formula; system; functional; remark; result
R-3m KLaTe2(10-14) on F-43m InP(110); -; r2SCAN+rVV10; -; "separation work 0.39 J m-2; shortest interfacial contact distance 2.52 angstrom; interface dipole -0.89 eV"
AlGaN2 (000-1) covered by YPt2; -; r2SCAN with HSE06 band edges; this method failed its lab check; "Schottky barrier height for electrons 0.84 eV; Schottky barrier height for holes 3.34 eV"
R-3m KPrO2(10-14) on P21/c Sr2B2O5(001); -; r2SCAN+rVV10; -; "separation work 1.00 J m-2; shortest interfacial contact distance 2.51 angstrom; interface dipole -0.33 eV"
Si_Ga at the Pt(001)/GaAs(001) interface; 1.56×10¹⁴ per cm²; DFT-HSE06; "the reference site may not be converged; a lone dopant may differ; an idealized interface; the same calculation in r2SCAN failed its lab check on Si and Ge"; bulk-to-interface segregation energy ΔE_seg (GaAs bulk reference) -1.93 eV
Nd0.7Ti0.3O1.65–GaN interface; -; r2SCAN with hybrid band edges; "a learned potential made the glass; 4f levels left out"; valence band offset (VBO, barrier for holes) 0.548 eV
crystalline TaN on amorphous ZrO2 with 7 O/nm² between them; -; DFT-r2SCAN; "a learned potential made the glass; this method failed its lab check"; EWF 5.022 eV
GaAs (001) covered by Lu; -; r2SCAN with HSE06 band edges; "this method failed a lab check: a barrier's change between two contacts on one III–V crystal; this method failed a lab check: a barrier's change between two nitrides or other such compounds on Si or Ge"; "Schottky barrier height for electrons 0.12 eV; Schottky barrier height for holes 1.11 eV"
PbS (110) deposited on AlWO4 (20-1); -; r2SCAN+rVV10; -; "separation work 0.45 J m-2; shortest interfacial contact distance 2.45 angstrom; interface dipole -1.27 eV"
In0.5625Al0.4375As0.75P0.25/InAs0.1875P0.8125 on InP(001); -; HSE06 + spin-orbit coupling; -; "conduction band offset of InAs0.1875P0.8125 with respect to In0.5625Al0.4375As0.75P0.25 -0.330 eV; valence band offset of In0.5625Al0.4375As0.75P0.25 with respect to InAs0.1875P0.8125 0.016 eV; calculated band gap of In0.5625Al0.4375As0.75P0.25 1.480 eV; calculated band gap of InAs0.1875P0.8125 1.166 eV"
Si (110)/K2SiF6 (110) heterostructure; -; r2SCAN+rVV10 with HSE06 band edges; -; "valence band offset of Si with respect to K2SiF6 6.44 eV; conduction band offset of Si with respect to K2SiF6 -2.65 eV"
CdSnP2 (101)/CdSnAs2 (101) heterostructure, coincidence cell 3; -; r2SCAN+rVV10 with dielectric-dependent hybrid r2SCAN band edges; not checked against measurements; "valence band offset of CdSnP2 with respect to CdSnAs2 -0.44 eV; conduction band offset of CdSnP2 with respect to CdSnAs2 0.66 eV"
Sc2O3 (100) deposited on BaNiF6 (10-10); -; r2SCAN+rVV10; -; "separation work 0.99 J m-2; shortest interfacial contact distance 2.12 angstrom; interface dipole -0.49 eV"
film of largely disordered TaTl on HfO2, with 7 interfacial O atoms per nm²; -; DFT-r2SCAN; a learned potential made the glass; work function of the separated electrode 5.094 eV
ZnTe (110)/InGaSb2 (112) [zincblende (110)] heterostructure; -; r2SCAN+rVV10; not checked against measurements; "valence band offset of ZnTe with respect to InGaSb2 -0.65 eV; conduction band offset of ZnTe with respect to InGaSb2 1.08 eV"
Ti0.6Si0.4O2–monolayer MoSe2 interface; -; dielectric-dependent PBE0; "a learned potential made the glass; this method failed its lab check"; calculated insulator band gap 6.119 eV
GeAsSe (001) deposited on KHgF3 (100); -; r2SCAN+rVV10; -; "separation work 0.57 J m-2; shortest interfacial contact distance 2.47 angstrom; interface dipole -0.72 eV"
crystalline W3Os on amorphous HfO2 with 2 O/nm² between them; -; DFT-r2SCAN; a learned potential made the glass; "work function of the separated electrode 5.080 eV; unrelaxed W_sep 3.530 J m-2"
SiGe (001) covered by ErAu; -; DFT-r2SCAN; -; areal energy density of the interface 0.11 J m-2
Ti2O3 (01-12) deposited on cubic HfO2 (110); -; r2SCAN+rVV10; -; "shortest interfacial contact distance 1.87 angstrom; interface dipole 0.51 eV"
SiGe (110) covered by RhSn2; -; DFT-r2SCAN; -; areal energy density of the interface 0.75 J m-2
Fm-3m LaS(100) on Pnma CuSbS2(001); -; r2SCAN+rVV10; this method failed a lab check: work of separation; separation work 1.71 J m-2
CdTe (110) deposited on InGaO3 (10-12); -; r2SCAN+rVV10; -; "separation work 0.63 J m-2; shortest interfacial contact distance 2.18 angstrom; interface dipole -0.79 eV"
LaTe (100) deposited on Cr3C2 (100); -; r2SCAN+rVV10; -; "separation work 2.02 J m-2; shortest interfacial contact distance 2.31 angstrom; Φ(LaTe) − Φ(Cr3C2) -1.57 eV"
phosphorene/MgPSe3 vdW heterojunction; -; HSE06 with r2SCAN's spin-orbit shift; -; "calculated band gap of MgPSe3 3.039 eV; calculated band gap of phosphorene 1.554 eV"
MoSi2 (001) deposited on InGaZnO4 (11-20); -; r2SCAN+rVV10; this method failed a lab check: work of separation; separation work 2.31 J m-2
film of HfNi on HfO2; -; DFT-r2SCAN; "a learned potential made the glass; this method failed a lab check: effective work function on HfO₂"; EWF 3.487 eV
c-BN (110)/ScAuSn (110) heterostructure; -; r2SCAN+rVV10 with HSE06 band edges; -; "valence band offset of BN with respect to ScAuSn -3.37 eV; conduction band offset of BN with respect to ScAuSn 2.27 eV"
Sb(0001) on Ta2Si(112) (CuAl2 structure); -; r2SCAN+rVV10; -; "ideal work of separation (W_sep) 1.28 J m-2; work of adhesion (limited to the metal's work of cohesion) 0.60 J m-2; contact angle θ 0 degrees; interfacial distance 1.90 angstrom"
MgO–InGaAs2 interface; -; DFT-r2SCAN; "a learned potential made the glass; this method failed its lab check"; "gate dielectric density 2.906 g/cc; high-frequency dielectric constant of the insulator 2.899"
P21/m Nb2Se3(10-1) on Pnnm RuP2(010); -; r2SCAN+rVV10 with HSE06 band edges; this method failed a lab check: a barrier's change between two metals on one substrate; "Schottky barrier height for electrons -0.04 eV; Schottky barrier height for holes 1.08 eV"
GaP (100)/BaSnF6 (10-10) heterostructure; -; r2SCAN+rVV10 with HSE06 band edges; -; "valence band offset of GaP with respect to BaSnF6 6.66 eV; conduction band offset of GaP with respect to BaSnF6 1.12 eV"
InP (110) covered by TiPt8; -; DFT-r2SCAN; -; areal energy density of the interface 0.14 J m-2